First-principles data

When an O atom (bonded to 3 In and 1 Zn; 3.64 Å from the defect) at interstitial H (charge +1; as a hydroxyl; nearest metals Zn at 2.4 Å, Zn at 2.6 Å, In at 2.7 Å, In at 2.9 Å and Zn at 3.0 Å) in amorphous In-Ga-Zn oxide (In:Ga:Zn = 5:1:6) is calculated with r²SCAN (remark: not checked against measurements; a learned potential made the glass; without the cell's charged background, about 0.2 eV higher per unit of positive charge; with the core hole its sign may differ), the initial-state O 1s core-level binding energy shift relative to the O average in the defect-free film is 0.44 eV and the initial-state chemical shift of the O 1s XPS binding energy from the same atom's defect-free value is 0.07 eV.
When Sb substituting for In at the (110) antiphase boundary in InAs in F-43m (after sliding sideways from the ideal structure, charge 0) is calculated with PBEsol on r2SCAN geometries (remark: not checked against measurements; the reference site may not be converged), the E<sub>seg</sub> at the site nearest the fault plane, negative for binding is -0.298 eV.
We ran rev-vdW-DF2//r2SCAN+rVV10 on the reaction OH(surface) + HBr(g) → Br(surface) + H2O(g) on reconstructed hydroxylated (0001) surface of hexagonal La<sub>2</sub>O<sub>3</sub> with 10.0 of its OH groups per nm² replaced by bromine (1.20 nm² cell) (remark: not checked against measurements; a rebuilt layer, which a real surface needn't reach) and found that its coverage-averaged reaction energy, 0 → this coverage is -0.72 eV and its average reaction energy from 7.5 per nm² to this coverage is -0.62 eV.
When O interstitial in amorphous In-Ga-Zn-O (In:Ga:Zn = 2:3:1) (at a site where it rests at charge 0 as a peroxide ion, with O bonded to Ga at 1.93 Å, In at 2.18 Å, In at 2.41 Å, and O bonded to Ga at 2.04 Å, Ga at 2.25 Å) is calculated with r²SCAN (remark: a learned potential made the glass; not checked against measurements, and a related check on crystals missed; a single hole may be bound too weakly; one site in one model), the effective electron correlation energy (U) is -0.19 eV.
We ran r2SCAN+rVV10 on Sc/P co-substituted HfO<sub>2</sub> (monoclinic, P21/c) with cation fractions of 9.38% and 9.38%, respectively (stress-free, one quasi-random Hf26Sc3P3O64 cell) (remark: not checked against measurements) and found that its bulk modulus (Voigt–Reuss–Hill average) is 183 GPa and its polycrystalline shear modulus in the Hill approximation is 81 GPa.
When a vacancy of Sn in free-standing monolayer SnSe (puckered) is calculated with r2SCAN+rVV10 (remark: a shallow level, mostly set by the cell's size; depends on the cell's size; one charge is never the lowest in HSE06 (negative U); such values missed their lab check), the E(−/2−) - E<sub>VBM</sub> is 0.57 eV, the E<sub>CBM</sub> - E(−/2−) is 0.81 eV and the ε(-1/-2) vs. vacuum is -4.08 eV.
When the band of the antisymmetric Hf-O stretch of O bonded to three Hf (mixed with the skeletal bend at Hf bonded to Cl and six O; one mode per cell) at the reacting site before the step O-HfCl3* + H2O → O-HfCl2(OH)* + HCl (earlier: HfCl4 binds at O-H and loses Cl as HCl) on hydroxylated (-111) surface of monoclinic HfO<sub>2</sub> with 2.3 terminal OH/nm² and 2.3 bridging OH/nm² (1.3 nm² cell) is calculated with rev-vdW-DF2 (remark: such values missed their lab check in r2SCAN+rVV10), the band position (harmonic approximation) is 647 1/cm.
We ran RPBE on rescaled r2SCAN geometries on an isolated [110] wire in vacuum, 1.35 nm in diameter, of CuAl<sub>2</sub> in I4/mcm (84 atoms per repeat, as Al56Cu28) (remark: this method missed its lab check on elements' work functions) and found that its work function is 4.14 eV.
We ran HSE06 on r2SCAN geometries on an O atom (bonded to 3 Ga; 2.48 Å from the defect) at an O vacancy holding two H (charge +2; as one H on metal and a hydroxyl; the missing O was bonded to 3 Ga; nearest metals Ga at 1.8 Å, Ga at 1.8 Å, Ga at 2.6 Å, Ga at 3.1 Å and Ga at 3.5 Å) in Ga<sub>2</sub>O<sub>3</sub> in the amorphous state (remark: such values missed their lab check; a learned potential made the glass) and found that its oxygen-17 quadrupolar coupling C_Q is 5.97 MHz.
When the reaction O(surface) + F2(g) → 2 F(surface) + 1/2 O2(g) on fluorinated α-Al<sub>2</sub>O<sub>3</sub>(0001) with a bridging F coverage of 15.3 per nm², in which 1.5 O per nm² have been replaced by 2 F each (1.37 nm² cell) is calculated with rev-vdW-DF2//r2SCAN+rVV10 (remark: not checked against measurements; a rebuilt layer, which a real surface needn't reach), the coverage-averaged reaction energy, 0 → this coverage is -3.11 eV.
When perovskite SrTiO3 with 1 La for Sr and 1 Al for Ti in 4 formula units (lowest arrangement found, (001) film at 0% biaxial strain, space group P1, pseudocubic axes a ≤ b, single domain at 0 K and fixed strain) is calculated with LDA (remark: the same calculation in r2SCAN+rVV10 missed its lab check; for one orientation of the dopants; the cell is polar, so this may be a frozen ferroelectric's response; omits the quantum motion that keeps real SrTiO3 non-polar), the minimum principal static relative permittivity is 53.5, the middle eigenvalue of the static dielectric tensor is 87.9 and the static dielectric constant κ along the highest-permittivity principal axis is 149.
We ran ωB97M-V/SMD//B3LYP-D4 on aqueous-phase Si–C bond cleavage by H2O in a SiF<sub>3</sub>-CH<sub>3</sub> cluster model of low-k organosilicate glass (4 further explicit waters, in pure water, associative path) (remark: this method missed its lab check) and found that its contribution of the gas-phase electronic energy to Δ‡G at T = 25 °C is 136.9 kJ/mol, its contribution of implicit solvation to the free energy of activation at 25 °C is -40.9 kJ/mol, its zero-point vibrational energy (ZPVE) contribution to the Gibbs energy of activation at 25 °C is 2.6 kJ/mol, its thermal correction to ΔH‡ at 25 °C (ZPE not included) is -3.9 kJ/mol and its −TΔS‡ at 25 °C is 57.4 kJ/mol.
We ran ωB97M-V/SMD//B3LYP-D4 with 12 explicit outer waters and a learned potential's vibrations on the aqueous conversion of [Pb(HO2)(H2O2)(OH)(H2O)] (seesaw, singlet, ligand bound by 1 O and 1 OH, protonated at O ×2 and coordinated O) to [Pb(HO2)2(H2O)2] (seesaw, singlet, ligand bound by 2 O, protonated at O ×2) (balanced by liquid water; ligand, in any protonation state: peroxide) (remark: not checked against measurements; unsure by about 10 kJ/mol) and found that its standard Gibbs free energy change at 25 °C is 4.0 kJ/mol.
When an O atom (bonded to 2 In and 1 Ga at 1.82 to 2.12 Å) in low-density a-InGaZnO<sub>4</sub> (ρ = 5.24 g/cm³) (defect-free, quenched sample 4) is calculated with r2SCAN with semicore states (remark: such values missed their lab check; a learned potential made the glass), the oxygen-17 quadrupolar coupling C_Q is 5.65 MHz.
We ran HSE06 on r2SCAN+rVV10 geometries on m-Hf<sub>0.5</sub>Zr<sub>0.5</sub>O<sub>2</sub> (P21/c) (clamped to the polar phase's (111) plane at -2% biaxial strain, in its own lowest orientation, one quasi-random Hf16Zr16O64 cell) (remark: not checked against measurements; the monoclinic phase is strongly distorted) and found that its computed energy band gap is 5.9 eV.
When BaCu<sub>4</sub>As<sub>2</sub> in R-3m (r2SCAN structure) is calculated with r2SCAN with spin–orbit coupling, the average Fermi velocity is 5.65 ×10⁵ m/s.
When SrTiO<sub>3</sub> in the perovskite structure with 6 La and 6 Al substituting for Sr and Ti, respectively, per 8 f.u. (one quasi-random cell, stress-free, space group Ama2) is calculated with r2SCAN+rVV10 (remark: not checked against measurements), the ECoN(La) is 11.1, the maximum deviation of lanthanum from its ideal crystallographic position is 0.11 angstrom, the average Al bond length is 1.908 angstrom, the minimum bond length around Al is 1.894 angstrom, the ECoN(Al) is 6 and the maximum deviation of aluminum from its ideal crystallographic position is 0.02 angstrom.
When a lone Mo adatom on the Au-alloyed Ta(110) surface, with Au in 25% of top-layer sites is calculated with r2SCAN+rVV10 (remark: the added element's arrangement is assumed), the shortest distance to an Ta atom at the transition state of the lowest-barrier hop is 2.39 angstrom, the z<sub>TS</sub> − z<sub>top</sub>(clean) for the lowest-barrier hop is 1.88 angstrom, the net atomic charge from Bader analysis at the saddle of the easiest hop is -0.02 e and the magnitude of the adatom's Hirshfeld magnetic moment (spin only) at the easiest hop's transition state is 2.20 μ_B.
When one W adatom on a bare (010)-oriented NiSi surface (Pnma cell with its shortest axis along b) is calculated with r2SCAN+rVV10 (remark: the thin slab distorts; the surface is metastable, as it has a lower form), the adatom–Si bond length (shortest) at the most stable site is 2.35 angstrom, the height above the topmost atom of the clean surface at the most stable adsorption site is 0.59 angstrom, the Bader charge at the preferred adsorption site is 0.07 e and the magnitude of the adatom's Hirshfeld magnetic moment (spin only) at the lowest-energy site is 0.00 μ_B.
When the reaction Si3H8* + Br* → SiH3SiH2SiH2* + HBr* on Si-terminated ZrSi2(021) (axes c < a < b) is calculated with optB88-vdW//rev-vdW-DF2 (remark: not checked against measurements; a pose with a barely broken bond is lower), the Δ<sub>r</sub>E for separately adsorbed species is 0.67 eV.
We ran RPBE//rev-vdW-DF2 on the reaction Ru(cymene)(chd)(g) + 2 CH3CH(CH3)OH(g) → Ru(s) + C6H6(g) + 2 CH3C(CH3)O(g) + 5 C2H4(g) (chd: 1,3-cyclohexadiene, cymene: p-cymene) (remark: this method missed its lab check, putting depositions too far uphill) and found that its E<sub>elec</sub>(products) − E<sub>elec</sub>(reactants) is 1.96 eV, its Gibbs reaction energy at 200 °C, all gases at 1 bar each is -2.70 eV, its Gibbs reaction energy at 300 °C, all gases at 1 bar each is -3.57 eV and its Gibbs reaction energy at 400 °C, all gases at 1 bar each is -4.43 eV.
We ran r²SCAN on a Zn atom (bonded to 4 O; 3.96 Å from the defect) at interstitial H (charge -1; as a hydroxyl; nearest metals In at 2.4 Å, Zn at 2.5 Å, Zn at 2.6 Å, Zn at 2.8 Å and Zn at 2.9 Å) in non-crystalline In-Zn oxide of metal composition In:Zn = 1:3 (remark: not checked against measurements; a learned potential made the glass; it may ionize in a larger cell; metals trap two of the electrons, and in HSE06 such forms are almost never as stable as charge +1; includes a lasting rearrangement of the glass; without the cell's charged background, about 0.2 eV higher per unit of positive charge; with the core hole its sign may differ) and found that its initial-state Zn 1s core-level binding energy shift relative to the Zn average in the defect-free film is 0.49 eV and its initial-state chemical shift of the Zn 1s XPS binding energy from the same atom's defect-free value is 0.16 eV.
When the H<sub>2</sub>PO<sub>4</sub>⁻-induced splitting of the Al–O bond in a water-solvated aluminum silicate cluster (Al(OH)<sub>2</sub>(H<sub>2</sub>O)-OSi(OH)<sub>3</sub>) (3 further explicit waters, etchant at 1 mol/L, a path on which the metal first binds the new group) is calculated with ωB97M-V/SMD//B3LYP-D4 (remark: this method missed its lab check; the metal has fewer neighbors than in many solids, so may react far more easily than its film; the metal may hold too few waters; ωB97M-V's barriers on metals are below measured ones; forms with a further bridge, which can be much lower, were left out), the overall free-energy barrier ΔG‡ (25 °C, largest climb from the reactants or any earlier minimum) is 43.1 kJ/mol and the log10(k<sub>Eyring</sub>/s⁻¹) per bond at 25 °C with 1 mol/L etchant is 5.2.
We ran rev-vdW-DF2 on the reaction NH3* → NH2* + H* on Al-terminated Al3Ti(110) (remark: this method missed its lab check) and found that its E<sub>TS</sub> − E<sub>IS</sub>, with the adsorbed reactant as initial state is 1.16 eV and its E<sub>TS</sub> − E(gas-phase reactant) is 0.33 eV.